First-principles data

compound; symmetry; system; observed; functional; remark; result
Rh-Pd-Pt compound RhPd2Pt6; Immm; -; -; r2SCAN; -; "mean density of states in a window of roughly ±0.4 eV centred on EF 1.573 states/eV per atom; E_mix (ref. RhPt8 and RhPd8, both I4/mmm) -16.82 meV per atom"
MgCd2Zn2S5 (magnesium cadmium zinc sulfide); Cm; (0 1 0) face, slab thickness = 5.9 Å; -; HSE06; -; E_vac − E_CBM 3.35 eV
TaNbS4 (tantalum niobium sulfide); I41md; -; -; HSE06; -; mean density of states in a window of roughly ±0.4 eV centred on EF 0.398 states/eV per atom
AgAlGeSe4; I-4; neutral Ge vacancy, 35-atom cell; undoped AgAlGeSe4 (phase not stated): optical gap = 2.02 eV (298 K); PBEsol; -; "theoretical width of the largest electronic gap close to EF 1.288 eV; theoretical energy gap between occupied and unoccupied states 1.288 eV"
Sn3S5Se; P31m; free-standing 2D crystal, 1-layer-thick film; -; rVV10; -; hole effective mass (harmonic mean over directions) 0.504 m₀
Fe-Pt-Pd-Ni compound Fe5Pt2Pd2Ni; P4mm; (1 1 0) face, slab thickness = 7.5 Å; -; r2SCAN; -; vacuum work function 4.67 eV
Cs2KNiF6; Fm-3m; (110) surface, 9.4 Å film; -; r2SCAN; -; "mean nearest-neighbour distance 2.179 Å; vertical distance between the film's topmost and bottommost nuclei 8.604 Å; smallest interatomic separation 1.789 Å"
Hf2TiTaS2Te5Se; Pm; -; -; r2SCAN+D3(BJ); -; ΔHf -1.05 eV/atom
K3ReH6 (potassium rhenium hydride); Fm-3m; (1 1 0) face, slab thickness = 6.0 Å; -; optB88-vdW; -; maximum atom-resolved spin moment 1.428 Bohr magnetons
RbEuS2O8; C2/c; -; -; PBEsol; -; "lattice parameter a 13.55 Å; b lattice parameter 5.397 Å; c lattice constant 9.518 Å"
CaNi2In2; I4/mmm; (100) surface, 4.3 Å film; -; HSE06; -; mean density of states in a window of roughly ±0.2 eV centred on EF 0.542 states/eV per atom
YbBr2 (ytterbium bromide); Pnnm; (1 1 0) face, slab thickness = 9.3 Å; -; r2SCAN+D4; 4f levels left out; E_vac − E_CBM 2.73 eV